Crystal & System & Theory & Bond length d(Ga-C) [Å] \\
\hline
gaseous triisopropylgallium (Ga(iPr)3) & Ga atom (bonded to 3 C), isolated molecule & r2SCAN+rVV10 & 1.99 \\